Calculations on the [Ru(C₃H₂O₄)(OH)(H₂O)₄]⁻ anion in water (octahedral, singlet, ligand bound by 1 carboxyl O; ligand, in any protonation state: malonate) with B3LYP-D4/C-PCM with 12 explicit outer waters yield a mean bond length from Ru to the ligand's carboxyl O of 2.102 Å, a mean bond length from Ru to hydroxide of 2.129 Å, a mean bond length from Ru to water of 2.161 Å, a number of hydrogen bonds donated to the outer waters of 6 and a number of hydrogen bonds accepted from the outer waters of 9.